Ga5RhSc (space group P4/mmm, No. 123), neutral Ga vacancy (12-fold site), 28-atom host supercell
functional: OFR2
density of states N(E) averaged over approximately EF ± 0.4 eV: 0.333 states/eV per atom

AsPt3Y (space group I4mm, No. 107)
functional: DFT-PBEsol
remark: without LO-TO splitting
top zone-centre optical mode: 309 cm-1

Ag2SeTe2 (space group C2/m, No. 12), (100) facet, film thickness 10.4 Å
functional: DFT-r2SCAN
density of states N(E) averaged over approximately EF ± 0.2 eV: 0.379 states/eV per atom

SrPb4Se5 (space group Immm)
functional: BEEF-vdW
formation energy: -0.91 eV/atom

CGeSi4 (space group Imm2, No. 44), neutral C vacancy, 30-atom host supercell
functional: DFT-r2SCAN
mean outward relaxation of the nearest neighbours around the defect: -0.057 Å
maximum host-atom displacement: 0.187 Å

Al8Cu2MoNb (space group P312, No. 149), neutral Cu vacancy (next to 9 Al and 3 Mo), 36-atom host supercell
functional: DFT-r2SCAN
density of states N(E) averaged over approximately EF ± 0.4 eV: 0.526 states/eV per atom

rhombohedral perovskite lanthanum gallate, Sb dopant on a Ga site, 1 of 6 replaced
functional: DFT-r2SCAN
remark: doubtful: two programs disagree under PBEsol
substitutional energy: 4.34 eV

AgBaPdSr (space group F-43m, No. 216), neutral Sr vacancy, 32-atom host supercell
functional: DFT-r2SCAN
mean outward relaxation of the nearest neighbours around the defect: 0.248 Å
maximum host-atom displacement: 0.276 Å

AlIn6P6Sb (space group R3m, No. 160), neutral Sb antisite on the P site (site 6 of 6), 42-site supercell, all Δμ = 0 relative to the elemental phases
functional: DFT-PBEsol
remark: doubtful: it relaxed to a cell whose proportions differ from the given one's by over 8%
ΔEf: 0.60 eV

MoPt5 (space group Cmmm, No. 65), (100) facet, film thickness 7.8 Å
functional: DFT-r2SCAN
work function: 5.34 eV

Ni2Ti (space group P63/mmc, No. 194), Co dopant on a Ni site (site 1 of 2), 1 of 24 replaced
functional: DFT-r2SCAN
density of states N(E) averaged over approximately EF ± 0.4 eV: 1.284 states/eV per atom

In4GaAs2Sb3 (space group I-4m2), (100) surface, 8.9 Å film
functional: vdW-DF2
ionisation energy: 4.75 eV

indium antimonide-I, Ti dopant on an In site, 1 of 16 replaced
functional: DFT-PBEsol
remark: doubtful: the moment doesn't fit the electron count, so bands are partly filled on this k-mesh
total spin magnetic moment of the cell: 0.750 μ_B
largest local magnetic moment (spin contribution): 0.669 μ_B

TaZn7 (space group Fm-3m), neutral O interstitial, 32-atom cell
functional: AM05
density of states N(E) averaged over approximately EF ± 0.4 eV: 0.372 states/eV per atom

RbO4Br (space group Pnma), neutral H interstitial, 48-atom cell
functional: DD-RSH-CAM
calculated largest spacing between adjacent energy levels near the Fermi level: 6.790 eV
calculated energy separation between the highest filled and lowest empty states: 6.790 eV
total spin magnetic moment of the cell: 1 μ_B
largest local magnetic moment (spin contribution): 0.726 μ_B

Al2IrSc, thin film exposing the (001) face, thickness ≈ 14 Å, indices referred to the ordered cell, Si substituted for the outermost Al
functional: DFT-r2SCAN
calculated electronic band gap: 0.00 eV

LaNiO3 (space group R-3c), V substituting for Ni, 12.5% V
functional: DFT-r2SCAN
spin polarization around the Fermi energy: 90.85 %
total spin magnetic moment of the cell: 9 μ_B
largest local magnetic moment (spin contribution): 1.390 μ_B

LuPPt (space group P-6m2, No. 187), (11-20) facet, film thickness 10.1 Å
functional: DFT-PBEsol
remark: doubtful
work function: 4.27 eV

Ni7Pd3 (space group C2/m, No. 12)
functional: DFT-PBEsol
bulk modulus B: 217 GPa

Sc3Sn (space group Pm-3m), (111) surface, 7.7 Å film
functional: DFT-PBEsol
density of states N(E) averaged over approximately EF ± 0.2 eV: 1.736 states/eV per atom

AgS2 (space group Fmmm), sheet, 3 layers
functional: rVV10
work function: 5.57 eV

AgZn2Zr3 (space group P4/mmm, No. 123), vanadium dopant on a Zr site (13-fold site), 1 of 12 replaced
functional: DFT-PBEsol
density of states N(E) averaged over approximately EF ± 0.4 eV: 0.909 states/eV per atom
spin polarization around the Fermi energy: -0.80 %
largest local magnetic moment (spin contribution): 1.636 μ_B

Ca3YHf2As6 (space group C2/m)
functional: DFT-PBEsol
density of states N(E) averaged over approximately EF ± 0.4 eV: 0.285 states/eV per atom
G_VRH: 41.35 GPa
E_Hill: 104.1 GPa
polycrystalline Poisson's ratio ν (Hill average): 0.259
longitudinal sound speed in the polycrystalline material: 4.551 km/s
transverse elastic wave velocity in the polycrystal: 2.596 km/s

La3Ni2IrZn3 (space group P-6)
functional: DFT-r2SCAN
ρ: 8.438 g cm⁻³
average nearest-neighbor distance: 2.766 Å
lattice parameter a: 7.295 Å
cell parameter along the c axis: 3.939 Å
average distance from Ir to its 6 nearest neighbors: 2.933 Å
average distance from Ni to its 6 nearest neighbors: 2.743 Å